Computed values

W3MoS8 (space group Pm), sheet, 1 layer; TM; conduction band minimum below the vacuum level 4.01 eV
ordered In₀.₂Ga₀.₈P (space group R3m, rhombohedral), (112̄0) slab, 3.9 Å thin film; r2SCAN; conduction band minimum below the vacuum level 3.67 eV
Zr₂HfSiC₄ (space group P3m1, trigonal), (112̄0) slab, 8.6 Å thin film; vdW-DF2; conduction band minimum below the vacuum level 3.29 eV
PbK₂SSe (space group P2₁/m, monoclinic), (010) slab, 4.3 Å thin film; PBEsol; conduction band minimum below the vacuum level 1.72 eV
Zr₂HfS₃Se₃, neutral V_Zr defect (site 2 of 2) in a sheet, 27 atoms per supercell; mTASK (remark: doubtful); conduction band minimum below the vacuum level 4.35 eV
In₄RbI₅, (100)-oriented film, ~11 Å thick ({310} of the parent cubic lattice); HSEsol; conduction band minimum below the vacuum level 2.54 eV
bismuth orthoborate (BiBO₃) (space group P2₁/c, monoclinic), (100) slab, 12.4 Å thin film; r2SCAN; conduction band minimum below the vacuum level 1.85 eV
ordered W₀.₅Mo₀.₅Te₂ (space group Cmm2, orthorhombic), 2D sheet, 1 layer thick; rev-vdW-DF2; conduction band minimum below the vacuum level 3.75 eV
Ag2In2GeO6 (space group C2/m), (110) surface, 9.4 Å film; r2SCAN; conduction band minimum below the vacuum level 4.04 eV
Hg2ZnSeTe2 (space group Cm), (010) surface, 6.6 Å film; r2SCAN; conduction band minimum below the vacuum level 4.07 eV
PtGeTe (space group Pca21), (010) surface, 12.6 Å film; HSE06; conduction band minimum below the vacuum level 4.99 eV
YSr₂SbO₆ (space group R3̄, rhombohedral), (112̄0) slab, 11.7 Å thin film; vdW-DF2; conduction band minimum below the vacuum level 3.30 eV
CuGa2AsSe2 (space group Cmc21), (110) surface, 11.9 Å film; PBEsol; conduction band minimum below the vacuum level 4.08 eV
CdSbSe₂I (space group C2/m, monoclinic), (100) slab, 13.5 Å thin film; rev-vdW-DF2; conduction band minimum below the vacuum level 4.82 eV
RbAgF2 (space group R-3m), (10-10) surface, 7.1 Å film; HSE03; conduction band minimum below the vacuum level 2.68 eV
LuBiO2 (space group R-3m), (11-20) surface, 6.8 Å film; HSE06 (remark: doubtful); conduction band minimum below the vacuum level 2.45 eV
ordered Sn₀.₅Ge₀.₅Se₀.₅Te₀.₅ (space group R3m, rhombohedral), (112̄0) slab, 6.3 Å thin film; HSE06@PBE; conduction band minimum below the vacuum level 4.05 eV
HgLiKF₆ (space group P312, trigonal), (112̄0) slab, 8.1 Å thin film; r2SCAN+SOC (remark: doubtful: the cells may differ in a second way, such as a distortion that only some of them made, so their differences needn't come from the stated change); conduction band minimum below the vacuum level 7.75 eV
ordered In₀.₅Ga₀.₅Se₀.₇₅Te₀.₂₅, neutral V_Se defect (site 2 of 3) in a sheet, 32 atoms per supercell; HISS+SOC (remark: doubtful); conduction band minimum below the vacuum level 4.34 eV
Fr₂Se, (110)-oriented film, thickness ≈ 15 Å; PBEsol; conduction band minimum below the vacuum level 1.94 eV
BaFeTeO6 (space group P312), (11-20) surface, 5.1 Å film; r2SCAN; conduction band minimum below the vacuum level 5.28 eV
OsBa₂H₆ (space group Fm3̄m, cubic), (111) slab, 9.2 Å thin film; r2SCAN; conduction band minimum below the vacuum level 0.66 eV
CdTlSb (space group Pnma, orthorhombic), (010) slab, 9.9 Å thin film; r2SCAN+SOC; conduction band minimum below the vacuum level 3.82 eV
ordered Si₀.₅Ge₀.₅ (space group Pnnm, orthorhombic), (010) slab, 11.8 Å thick hydrogen-passivated film; r2SCAN; conduction band minimum below the vacuum level 3.37 eV